DFT results

* C9H16O5Si2 (space group C2/c, no. 15): r2SCAN+rVV10 b-axis hole effective mass 8.0 m_0, effective hole mass 22° away from the [101] direction 17 m_0, mh* along [10−1] 27 m_0
* C2H8Mn2N2Se2 (space group Pbca): r2SCAN+rVV10 a-axis hole effective mass 1.4 m_0, hole eff. mass (c direction) 3.8 m_0
* Tl2Mg2US6 (space group C2/m, no. 12): r2SCAN+rVV10 m* of holes at 3° from the c-axis 0.80 m_0, b-axis hole effective mass 3.6 m_0, hole effective mass at 3° from the a* axis 4.0 m_0
* Pb2PoI2 (space group R-3m): r2SCAN+rVV10 basal-plane hole effective mass 0.53 m_0, hole eff. mass (c direction) 1.5 m_0